We ran r2SCAN on HSE06 geometries on the (Ti<sub>Zr</sub>–F<sub>O</sub>) defect complex in monoclinic ZrO<sub>2</sub> (charge 0, spin 1/2, on the O site with 3 Zr at a mean 2.09 Å, about C1 symmetry, nucleus: O with 3 Zr at 2.15 to 2.27 Å and 1 Ti at 2.16 Å, 2.16 Å from the atom with the most spin) (remark: in a test radical the isotropic part was over 25% off the all-electron value) and found that its ¹⁷O isotropic hyperfine coupling constant is 1.41 MHz and its axial component of the ¹⁷O hyperfine tensor, (A∥ − A<sub>iso</sub>)/2 is -1.66 MHz.
When gaseous HfCl4(NH3) (name: amminetetrachlorohafnium) is calculated with binary-encounter-Bethe (BEB) theory on G0W0 levels//ωB97X-D3(BJ) (remark: not checked against measurements), the total ionization cross section at an incident electron energy of 12 eV is 0.214 Å², the total ionization cross section at an incident electron energy of 15 eV is 3.12 Å², the total ionization cross section at an incident electron energy of 20 eV is 8.26 Å², the total ionization cross section at an incident electron energy of 30 eV is 15.0 Å², the total ionization cross section at an incident electron energy of 50 eV is 20.1 Å² and the total ionization cross section at an incident electron energy of 70 eV is 20.9 Å².
When the Br<sub>i</sub> defect in tetragonal TiAlN<sub>2</sub> (space group I4<sub>1</sub>/amd) (ground-state site, Br source: HBr, by-product: H<sub>2</sub>) is calculated with r2SCAN+rVV10 on rescaled r2SCAN geometries (remark: not checked against measurements; the small cell strains the interstitial, raising its energy), the energy of solution ΔE<sub>sol</sub> (ZPE not included) is 10.42 eV and the zero-point-corrected dissolution energy (zero-point term from r²SCAN) is 10.44 eV.
When the reaction RhCl(CO)2* + Si* → Rh(CO)2* + SiCl* on Si-terminated MnP-type RhSi(011) (axes b < a < c) precovered with 12.6 Si per nm² (periodic surface cell of 1.58 square nanometres) is calculated with rev-vdW-DF2 (remark: this method missed its lab check on clean surfaces' barriers; the search may have missed a lower arrangement of the layer), the change in transition-state energy from the clean surface, with both energies relative to the gas is 0.59 eV.
When an ordered monolayer of the phosphonic acid C6H6F9O3P (R-PO(OH)2 → RPO3H* + H*, R = 1H,1H,2H,2H-perfluorohexyl, H* on a surface anion) on bare monoclinic HfO2(001) (3.79 molecules per nm², 1 per cell) is calculated with rev-vdW-DF2, the number of gauche torsions along the tails, N<sub>g</sub> is 0 per cell, the average number of bonds formed with the substrate is 3 per molecule and the average O(molecule)–Hf(surface) bond distance is 2.30 Å.
When the attack of OH⁻(aq) that breaks the Hf–O bond of Hf(OSiH<sub>3</sub>)<sub>2</sub>(OH)-OSiH<sub>3</sub> (a cluster representing hafnium silicate) (hydrolysis reaction, 3 additional explicit waters, etchant concentration 1 mol/L) is calculated with ωB97M-V/C-PCM//B3LYP-D4 (remark: this method missed its lab check; includes the metal's uptake of water; the metal may hold too few waters; forms with a further bridge, which can be much lower, were left out), the free energy of the pre-reaction complex with respect to the isolated reactants at 25 °C is -118.5 kJ mol⁻¹, the Gibbs energy of the activated complex for hafnium–oxygen bond rupture minus that of the isolated reactants at 25 °C is -47.3 kJ mol⁻¹ and the ΔG<sub>PC</sub> relative to isolated reactants (T = 25 °C) is -87.7 kJ mol⁻¹.
When the protonolysis reaction RhH(CO)<sub>4</sub>(g) + HBr(g) → RhBr(CO)<sub>4</sub>(g) + H<sub>2</sub>(g) is calculated with ωB97X-D3(BJ), the Rh–H interatomic distance for the bond that reacts in the first reactant is 1.58 Å, the Mayer bond order of the reacting Rh-H bond in the first reactant is 0.78, the Hirshfeld atomic charge on rhodium in reactant 1 is 0.16 e, the length of the reacting H–Br bond in the second reactant is 1.42 Å and the MBO(H–Br) for the reacting bond in the second reactant is 0.99.
When an extra F atom in amorphous Ru80P20 (mean over cells, without zero-point energy) is calculated with PBEsol on rescaled r2SCAN geometries (remark: not checked against measurements; a most stable site has a host atom moved to another place, and a lower one may have been missed; leaves out a cell with no converged saddle; for H in metallic glasses such barriers are mostly above the measured ones; a learned potential made the glass), the diffusion energy barrier is 2.01 eV.
When the Rh<sub>Al</sub> defect in rhombohedral LaAlO<sub>3</sub> (space group R-3c) is calculated with r2SCAN with HSE06 band edges (remark: such peaks were too low in GaN), the luminescence band maximum for radiative capture of an electron by the defect with charge +1 is 2.87 eV.
When the wet-etch step in which H<sub>3</sub>PO<sub>4</sub> and H<sub>3</sub>O⁺ in water jointly break the Si-O bond of the SiO<sub>2</sub> cluster model SiF<sub>3</sub>-OSi(OH)<sub>3</sub> (with 3 extra waters treated explicitly, 1 mol L⁻¹ preassembled etchant, via an associative path other than the lowest path identified) is calculated with ωB97M-V/SMD//B3LYP-D4 (remark: this method missed its lab check), the Gibbs energy of activation at 25 °C taken as the largest increase from the reactants or any preceding minimum is 61.2 kJ mol⁻¹.
When the reaction Co(tmeda)Cl2* → Co(tmeda)Cl* + Cl* on Co/Si-terminated CoSi(100) precovered with 14.1 Si per nm² (1.56 nm² cell, tmeda: tetramethylethylenediamine) is calculated with harmonic transition-state theory on RPBE//rev-vdW-DF2 (remark: the surface itself rearranges; may be too fast, as any rise to the separated fragments isn't counted), the log10 of the reactive sticking probability at 300 °C is -7.6.
When polar orthorhombic (Pca21) ZrO<sub>2</sub> with Ti on 12.5% of the cation sites ((001) film, equibiaxial strain 0%, one SQS realization (Zr<sub>28</sub>Ti<sub>4</sub>O<sub>64</sub>), lowest unconstrained path found for polarization switching in 32 f.u.) is calculated with r2SCAN+rVV10 (remark: not checked against measurements), the polarization reversal barrier is 16.8 meV per formula unit.
When gaseous SePhCl (name: chloro(phenyl)selenium) is calculated with binary-encounter-Bethe (BEB) theory on Hartree-Fock orbitals with an ωB97M-V threshold (remark: not checked against measurements), the total ionization cross section at an incident electron energy of 70 eV is 19.4 Å², the total ionization cross section at an incident electron energy of 100 eV is 18.6 Å², the total ionization cross section at an incident electron energy of 200 eV is 14.5 Å², the total ionization cross section at an incident electron energy of 500 eV is 8.35 Å² and the total ionization cross section at an incident electron energy of 1000 eV is 5.03 Å².
We ran harmonic transition-state theory on RPBE//rev-vdW-DF2 on HCHO(ad) → CH<sub>2</sub>(ad) + O(ad) on Cp/Ir(111) (Cp precoverage 1.9 × 10¹⁴ cm⁻²) (periodic surface cell of 1.61 square nanometres) (remark: an adsorbed state may be short-lived; the layer has a lower arrangement that the search missed) and found that its log10 k<sub>b</sub> (s⁻¹ per site, unit coverages) at 300 °C is 4.1.
We ran optB88-vdW on rev-vdW-DF2 geometries on an ordered monolayer of the phosphonic acid C7H9O3P (R-PO(OH)2 → RPO3H* + ½ H2, R = benzyl) on clean (110) facet of RuAl (remark: this kind of calculation missed its lab check; r2SCAN+rVV10's magnetism here may be an artefact) and found that its energetically most favourable coverage on a per-molecule basis, of 3.19 and 3.99 is 3.19 molecules/nm².
When a Ga atom (neighbours O at 1.85, 1.93, 1.94 and 2.05 Å; H at 1.65 Å; nearest metal Zn at 2.70 Å; 1.65 Å from the defect) at interstitial H (charge -1; as H on metal; nearest metals Ga at 1.6 Å, In at 1.9 Å, Zn at 2.7 Å, Zn at 3.0 Å and Ga at 3.2 Å) in amorphous In-Ga-Zn oxide (In:Ga:Zn = 2:1:3) is calculated with r2SCAN ΔSCF (remark: not checked against measurements; a learned potential made the glass; usually not the lowest form at this charge; without the cell's charged background, about 0.2 eV higher per unit of positive charge), the Ga 2p core-level binding energy shift relative to the Ga average in the defect-free film is -0.29 eV.
We ran r2SCAN on the Ta<sub>Ga</sub> defect in GaAs (charge +2, atom: As with 1 Ta at 2.47 Å and 3 Ga at 2.53 Å, 2.5 Å from the defect) and found that its net Bader charge on As in the ground state is -0.81 e and its defect-induced change in the Bader charge on arsenic is -0.14 e.
When the band of the bend of OH bonded to Si (mixed with the motion of the slab's own bonds; Si-O stretch of OH bonded to Si; the 2nd highest in wavenumber of 3 such; one mode per cell) at the reacting site before the step O-H* + Hf(NEtMe)4 → O-Hf(NEtMe)3* + HNEtMe on amorphous SiO<sub>2</sub> surface model (OH coverage = 4.1 nm⁻²) (slab model with a cell area of 1.5 nm²) is calculated with PBEsol (remark: such values missed their lab check in r2SCAN+rVV10; one small patch, and a learned potential made the glass; less sure, as it couples to atoms that were held), the harm. freq. is 853 cm⁻¹.
We ran r2SCAN with semicore states on a Ga atom (bonded to 4 O at 1.83 to 1.88 Å) in amorphous indium-gallium oxide (1:2 In:Ga) (pristine, quenched model 4) (remark: such values missed their lab check; a learned potential made the glass; the sign means little, as η is near 1) and found that its NQCC C_Q for Ga-71 is 12.8 MHz.
We ran transition-state theory with Eckart tunneling on ωB97M-V//ωB97X-D3(BJ) on the protonolysis reaction MoO(OH)<sub>3</sub>Cl(g) + H<sub>2</sub>O(g) → MoO(OH)<sub>4</sub>(g) + HCl(g) (remark: this method missed its lab check on rates) and found that its log10 per-collision reaction probability (HPL, 100 °C) is -6.1, its log10 per-collision reaction probability (HPL, 200 °C) is -5.8, its log10 per-collision reaction probability (HPL, 300 °C) is -5.6 and its log10 per-collision reaction probability (HPL, 400 °C) is -5.5.
When the reaction MoCp(CO)2(NO)* + O* → MoCp(CO)(NO)* + CO2* on Mo(110) precovered with 11.4 O per nm² (periodic surface cell of 1.75 square nanometres) is calculated with rev-vdW-DF2 (remark: this method missed its lab check on clean surfaces' barriers; the layer rearranges into a higher form than its reference, and a lower one may exist; the layer rearranges into a lower form than its reference; the layer has a lower arrangement that the search missed), the activation energy relative to the separately adsorbed reactants is 2.15 eV.
When an O atom (bonded to 4 In; 3.69 Å from the defect) at an O vacancy (charge +2; the missing O was bonded to 4 In; nearest metals In at 2.2 Å, In at 2.6 Å, In at 2.7 Å, In at 3.1 Å and In at 3.6 Å) in amorphous phase of In-Ga-Zn-O with 3:1:1 cation stoichiometry is calculated with r2SCAN (remark: not checked against measurements; a learned potential made the glass; without the cell's charged background, about 0.2 eV higher per unit of positive charge; with the core hole its sign may differ), the initial-state chemical shift of the O 1s binding energy from its mean in the defect-free film is -0.02 eV and the initial-state oxygen 1s core-electron binding energy minus that of the same atom without the defect is -0.44 eV.
We ran ωB97M-V//ωB97X-D3(BJ) on the product complex of the gas-phase protolysis Nb((CH3)3CN)(N(CH3)2)3 + (CH3)3CNH2 → Nb((CH3)3CNH)((CH3)3CN)(N(CH3)2)2 + HN(CH3)2 (spin-zero state) (remark: not checked against measurements) and found that its enthalpy minus the summed enthalpies of the isolated reactants, all at 298 K is -34.8 kJ mol⁻¹.
When one impact of a neutral 25 eV Ar atom on TiN(100) surface without adsorbates (along the surface normal, aimed 0.1 Å off the outermost atom (N), line of flight 0.10 Å from N at the top and 0.10 Å from Ti 2.2 Å down from the top, substrate at 0 K, at maximum projectile force) is calculated with r2SCAN (remark: not checked against measurements; one trajectory, not a mean), the potential energy with respect to the substrate at rest and the projectile at infinite separation is 9.95 eV.
When INT2, acid hydrolysis of the Si–N bond of silicon nitride cluster Si(NH<sub>2</sub>)<sub>3</sub>–NH<sub>2</sub> with H<sub>3</sub>O⁺ in water (4 further explicit waters, etchant at 1 mol/L, associative path; at this point: adduct) is calculated with ωB97M-V/SMD//B3LYP-D4, the WBI of the Si–N bond to the leaving group is 0.82, the IAO atomic charge at the Si centre is 1.73 e, the q<sub>IAO</sub>(leaving N) is -1.04 e and the Wiberg bond index of the newly formed Si–O bond is 0.53.
We ran r2SCAN with semicore states on an In atom (bonded to 4 O at 2.00 to 2.14 Å) in amorphous indium-zinc oxide (2:1 In:Zn) (pristine, quenched model 7) (remark: such values missed their lab check, which had only other elements; a learned potential made the glass) and found that its indium-115 quadrupolar coupling C_Q is -376 MHz.
When the Si_C substitutional defect near the nitrided SiO<sub>2</sub>/4H-SiC(11-20) interface (4H-SiC side of interface 2, depth 5.3 Å, site with 4 Si neighbors) is calculated with HSE06 (remark: one site in one model; this method missed its lab check), the vertical +1 → 0 trap level referenced to the VBM of 4H-SiC is 0.66 eV, the Franck-Condon shift in the final state of the +1 → 0 charge transition is 0.41 eV, the vertical 0 → +1 trap level referenced to the VBM of 4H-SiC is -0.08 eV, the Franck-Condon shift in the final state of the 0 → +1 charge transition is 0.33 eV and the mass-weighted distortion ΔQ (+1/0) is 0.9 amu^½ Å.
When an Al atom (bonded to 4 O at 1.74 to 2.15 Å and 1 S at 2.35 Å; bonded to the added S; 3.3 Å into the amorphous Al2O3 from the interface) at an O vacancy with added S (charge +2; 5.6 Å into the amorphous Al2O3 from the interface) in a stack of amorphous Al<sub>2</sub>O<sub>3</sub> film on amorphous InGaZnO<sub>4</sub> is calculated with HSE06 ΔSCF (remark: atoms' shifts narrowly missed their lab check; one small model of the interface; includes a wider rearrangement of the stack; the frozen core made Al's shifts 12% off in test molecules), the Al 2p CLS vs. mean BE inside defect-free a-Al<sub>2</sub>O<sub>3</sub> is 0.89 eV.
We ran r2SCAN with semicore states on the 72 Ga atoms in non-crystalline Ga<sub>2</sub>O<sub>3</sub> (pristine, quenched model 5) (remark: such values missed their lab check; a learned potential made the glass) and found that its avg. ⁷¹Ga QCC magnitude (C_Q, all sites) is 18.3 MHz, its mean gallium-71 quadrupolar coupling magnitude C_Q for the 39 atoms with 4 oxygen nearest neighbours is 20.1 MHz, its mean gallium-71 quadrupolar coupling magnitude C_Q for the 28 atoms with 5 oxygen nearest neighbours is 16.7 MHz and its mean gallium-71 quadrupolar coupling magnitude C_Q for the 5 atoms with 6 oxygen nearest neighbours is 13.1 MHz.
When SiH2Cl2 adsorbed on Si-terminated CoSi2(111) precovered with 5.4 Co per nm² (1.12 nm² cell) is calculated with RPBE//rev-vdW-DF2 (remark: the same calculation in rev-vdW-DF2 missed its lab check on clean surfaces; an adsorbed state may be short-lived; it may split as it lands; it binds differently on the clean surface), the shift in adsorption energy vs. the clean surface (positive if weaker) is -1.58 eV.
When an O atom (bonded to 3 In and 1 Ga at 1.88 to 2.39 Å) in amorphous In-Ga-Zn oxide (In:Ga:Zn = 1:2:1) (defect-free, quenched sample 8) is calculated with r2SCAN with semicore states (remark: such values missed their lab check; a learned potential made the glass), the ¹⁷O quadrupole coupling C_Q (eQV_zz/h) is -2.31 MHz.
When the As<sub>O</sub> defect in sapphire (Al<sub>2</sub>O<sub>3</sub>) (total magnetic moment 0 μB for q = +1 and 1 μB for q = 0) is calculated with r2SCAN + one-dimensional multiphonon theory with HSE06 coupling (remark: a lower electronic state was found; one vibration describes it poorly; other routes probably dominate; depends on where the coupling is taken; such values missed their lab check badly, and real capture can be far faster), the electron capture cross-section σ<sub>n</sub> at room temperature via direct multiphonon emission, defect charge q = +1 before capture is 4.4e-19 cm².